DFT results

Task: estimate the rev-vdW-DF2 result for CH₂CH on Ir(211).
Answer: shortest C–Ir bond length between adsorbate and surface 2.01 Å, length of the longest C-H bond within the adsorbed species 1.10 Å and C–C bond length in the adsorbate 1.42 Å

Q: What does rev-vdW-DF2 give for CCHCHC on Al/Ir-terminated IrAl(110)?
A: The shortest C–Ir bond length between adsorbate and surface is 2.06 Å, the shortest C–Al bond length between adsorbate and surface is 2.12 Å, the largest C-C bond length inside the adsorbate is 1.44 Å and the r(C–H) within the adsorbate is 1.10 Å.